Within r2SCAN+rVV10, the reaction Hf-O + HBr → Hf-Br + H-O of one molecule with one Hf-O bond in non-crystalline HfSiO4 (at one 2.11 Å bond picked as typical, with the attacked Hf bonded to 6 O, and the leaving O to 1 Si and 2 Hf at angles of 92° and 135° to the bond) (remark: a learned potential made the glass) is found to have a zero-point shift in the energy of the molecular precursor state at the bond (free gas and empty glass as reference) of 0.08 eV.

Within r2SCAN+rVV10, the reaction Zr-O + H2S → Zr-SH + H-O of one molecule with one Zr-O bond in non-crystalline ZrO2 (at one 2.23 Å bond picked for a low transition state, with the attacked Zr bonded to 6 O, and the leaving O to 4 Zr at angles of 96°, 100° and 121° to the bond) (remark: a learned potential made the glass; other bonds change too) is found to have a zero-point shift in the energy of the molecular precursor state at the bond (free gas and empty glass as reference) of 0.14 eV.

The reaction La-O + NH3 → La-NH2 + H-O of one molecule with one La-O bond in non-crystalline La2Si2O7 (at one 2.64 Å bond picked as typical, with the attacked La bonded to 8 O, and the leaving O to 1 Si and 3 La at angles of 94°, 98° and 113° to the bond) was studied in r2SCAN+rVV10 (remark: a learned potential made the glass), where its zero-point shift in the energy of the molecular precursor state at the bond (free gas and empty glass as reference) equals 0.14 eV.

The reaction B-C + CH3OH → B-OCH3 + H-C of one molecule with one B-C bond in amorphous SiBCN containing 8 atomic percent hydrogen (modeled as Si28B24N54C8H10) (at one 1.65 Å bond picked for a low transition state, with the attacked B bonded to 2 N and 1 C, and the leaving C to 3 B and 1 Si at angles of 103°, 113° and 117° to the bond) was studied in r2SCAN+rVV10 (remark: the glass is a bond-switching model; this glass's gap and easiest reactions may be those of defects), where its zero-point shift in the energy of the molecular precursor state at the bond (free gas and empty glass as reference) equals 0.08 eV, its ΔZPE‡ relative to the separated gas molecule and glass host equals -0.04 eV and its zero-point energy correction to the reaction energy (relative to the free gas and the empty glass) equals 0.10 eV.